Simulation summary

Q: What does LDA give for a substitutional Pb impurity at the In site (Pb_In) (site 1 of 3) in In3Ga2AsSb4 (space group R3m) (11.1% Pb-doped)?
A: The mean density of states in a window of roughly ±0.4 eV centred on E_F is 0.130 states/eV per atom.

Task: estimate the GGA-PBE result for a substitutional Cd impurity at the Al site (Cd_Al) (site 2 of 3) in Mg-Al compound Mg5Al3 (space group Amm2) (site fraction 1/24).
Answer: energy of substitution -0.16 eV

Task: estimate the r²SCAN result for a (110)-oriented film of Cr-Al compound Cr2Al (approximately 8 Å thick).
Answer: vacuum work function 4.98 eV

Task: estimate the PET-OMAD-S+D3(BJ) (machine-learned potential) result for a neutral Se self-interstitial (Se_i) in zinc selenide ZnSe (space group P6422) (24-atom cell, Zn-rich growth conditions).
Answer: formation energy 2.80 eV

Q: What does GGA-PBEsol give for Ge2STe (space group Pm)?
A: The unit cell dimension a is 4.160 angstrom, the b-axis length is 3.962 angstrom and the lattice parameter c is 5.804 angstrom.

Task: estimate the LDA result for CaF2-type CoSi2.
Answer: mean density of states in a window of roughly ±0.2 eV centred on E_F 0.353 states/eV per atom and Fermi velocity averaged over the Fermi surface 7.348 10⁵ m/s

Task: estimate the GGA-PBE result for a neutral Al vacancy in Sc2AlN3 (space group P-3m1) (48-atom cell) (remark: doubtful: the moment doesn't fit the electron count, so bands are partly filled on this k-mesh).
Answer: net spin magnetic moment per cell 2.344 μ_B and largest local magnetic moment (spin contribution) 0.264 μ_B

Q: What does SCAN give for a beta-Si3N4(0001) slab (space group P63/m) (d_slab = 7.3 Å)?
A: The E_vac − E_VBM is 6.02 eV.

Q: What does GGA-PBE give for the (0001) surface of ilmenite-type MgSnO3 (space group R-3) (19.0 Å film)?
A: The calculated E_g^dir is 2.824 eV.

Q: What does PET-OMat-S+D3(BJ) (machine-learned potential) give for a neutral Te self-interstitial (Te_i) in Bi2Sb2Se3Te3 (space group Cm) (30-atom supercell, referenced to the pure elements)?
A: The formation energy is 1.97 eV.

Task: estimate the PW91 result for Pd substituting for Pt (10-fold site) in PtNi3GeSi (space group P3m1) (25% Pd).
Answer: mean density of states in a window of roughly ±0.4 eV centred on E_F 0.489 states/eV per atom

Task: estimate the GGA-PBEsol result for a (100)-oriented film of TaMoGe2Si2 (roughly 8 angstroms thick, using the ordered phase's crystallographic axes, outermost germanium atoms replaced by carbon).
Answer: vacuum work function 4.63 eV